Computed values

the 180° domain wall on (110) in polar orthorhombic (Pca21) Hf0.75Zr0.25O2, with the tetragonal pattern reversed and the polar layers in register, cations ordered with one Zr in each 12-atom cell; r2SCAN+rVV10; d_mean(Zr) inside a domain: 2.159 Å; d_mean(Hf) inside a domain: 2.144 Å; ⟨d(Hf)⟩ at the DW: 2.145 Å; ⟨d(Zr)⟩ at the DW: 2.157 Å; Zr mean bond length (moving domain wall, transition state): 2.158 Å; Hf mean bond length (moving domain wall, transition state): 2.142 Å
Bi/K co-doped perovskite BaZrO₃ (1 Bi_Ba + 1 K_Ba per 8 f.u.), Pm-symmetry configuration, lowest in energy of those found, stress σ = 0; r2SCAN+rVV10 (remark: not checked against measurements); average distance from Zr to its bonded neighbors: 2.098 Å; d_min of Zr bonds: 2.016 Å; Zr effective coordination number: 5.9; greatest distance of any Zr atom from its ideal site: 0.14 Å; greatest distance of any O atom from its ideal site: 0.37 Å